gas-phase EI fragmentation GaHCl + e⁻ → [GaH]⁺ + Cl + 2e⁻ by PBE0-D3(BJ)//ωB97X-D3(BJ) (remark: not checked against measurements) → thermochemical threshold at 0 K 11.37 eV
non-crystalline Ga-Zn oxide of metal composition Ga:Zn = 1:2, O atom (bonded to 1 Ga and 2 Zn at 1.80 to 1.93 Å), defect-free, quenched sample 1 by r2SCAN with semicore states (remark: such values missed their lab check; a learned potential made the glass) → ¹⁷O quadrupolar coupling constant C_Q 5.17 MHz